Simulation summary

At the r2SCAN+rVV10 level, a free-standing (111) film of 5 cation layers cut from monoclinic (P21/c) HfO2 (with 4 × (O replaced by NH) on each face per 49 Å² cell) (remark: the same calculation in HSE06 missed its lab check; sensitive to the arrangement of H; the k-mesh can miss a band edge) shows an ionisation energy (from the bulk band edge, mean of both faces) of 5.66 eV.